Calculated properties

With PET-OMAD-S (machine-learned potential), we obtain for MgZnO2 (Cmmm) (-1.6% biaxial strain in the (001) plane) a lowest optical phonon at the zone centre (negative if imaginary) of 62.74 cm⁻¹. In experiments on unstrained KO3Br (trigonal, R3m), the refractive index is 1.599 (at 589 nm, along c). With PBE, we obtain for KO3Br (R3m) (-2% biaxial strain in the (0001) plane) a lowest optical phonon at the zone centre (negative if imaginary) of 67.14 cm⁻¹, a mean electronic relative permittivity of 2.753, a long-wavelength refractive index (mean over directions) of 1.659 and a birefringence (extraordinary less ordinary index) of -0.137. With PET-OMat-S (machine-learned potential), we obtain for Ga5SbAs4 (R3m) a lowest optical phonon at the zone centre (negative if imaginary) of 38.10 cm⁻¹. With LDA, we obtain for ScNO4 (I4_1/amd) a lowest optical phonon at the zone centre (negative if imaginary) of 33.68 cm⁻¹. Calculations on Ta2LiAgO6 (R3) with PBE yield a lowest optical phonon at the zone centre (negative if imaginary) of 68.33 cm⁻¹, a mean electronic relative permittivity of 5.713, a long-wavelength refractive index (mean over directions) of 2.390 and a birefringence (extraordinary less ordinary index) of -0.024. Calculations on corundum-type Ta2Mg4O9 with PBEsol yield a lowest optical phonon at the zone centre (negative if imaginary) of 74.59 cm⁻¹, a mean electronic relative permittivity of 3.837, a long-wavelength refractive index (mean over directions) of 1.959 and a birefringence (extraordinary less ordinary index) of -0.020. Calculations on Ti2SSe3 (P3m1) with LDA yield a lowest optical phonon at the zone centre (negative if imaginary) of 36.67 cm⁻¹. Calculations on CuGaSSe (Pmm2) with PET-MAD-S 1.6 (machine-learned potential) yield a lowest optical phonon at the zone centre (negative if imaginary) of 74.00 cm⁻¹. Calculations on ZrW3Si5 (Cm) with SevenNet-l3i5 (machine-learned potential) yield a lowest optical phonon at the zone centre (negative if imaginary) of 64.48 cm⁻¹. With PET-OMat-S (machine-learned potential), we obtain for RuFe3Sn4 (R3) a lowest optical phonon at the zone centre (negative if imaginary) of 68.05 cm⁻¹. With MACE-MPA-0 (machine-learned potential), we obtain for GePN3 (Amm2) a lowest optical phonon at the zone centre (negative if imaginary) of 112.0 cm⁻¹. With PBE+D3, we obtain for AlGaIn2Sb4 (Cm) a lowest optical phonon at the zone centre (negative if imaginary) of 37.25 cm⁻¹. With PBE, we obtain for YLaO3 (P3m1) (+2.4% uniaxial strain along [1-100], other dimensions held) a lowest optical phonon at the zone centre (negative if imaginary) of 108.6 cm⁻¹, a mean electronic relative permittivity of 4.606 and a long-wavelength refractive index (mean over directions) of 2.146. With optB88-vdW, we obtain for SnGe3S4 (Pm) a lowest optical phonon at the zone centre (negative if imaginary) of 32.65 cm⁻¹. Calculations on NaCuO (F-43m) with PBE yield a lowest optical phonon at the zone centre (negative if imaginary) of -96.85 cm⁻¹. With MACE-MPA-0 (machine-learned potential), we obtain for TaNbN2 (Amm2) a lowest optical phonon at the zone centre (negative if imaginary) of 96.32 cm⁻¹.